First-principles data

r2SCAN+rVV10 run on a 3-atom Ti cluster on bare monoclinic HfO2(-111), lowest heaped or upright form finished: min. d(Ti–Ti), intracluster = 2.57 angstrom, minimum distance to surface O atoms = 1.94 angstrom, Q_Bader of the cluster = 1.00 e, sum of the Hirshfeld spin moments of the cluster atoms = 2.4 μB, E_adh, frozen free-cluster reference (positive = bound) = 5.65 eV